Calculated properties

Heusler ZrPd2In(110), 6.9-Å-thick slab; PBEsol (remark: doubtful: the k-mesh, or the interpolation on it, may be too coarse); density of electronic states g(E) within roughly 0.2 eV on either side of the Fermi level 0.561 states/eV per atom
LaAgOSe (P4/nmm), (101) surface, 11.2 Å film; HSE06; E_vac − E_VBM 3.48 eV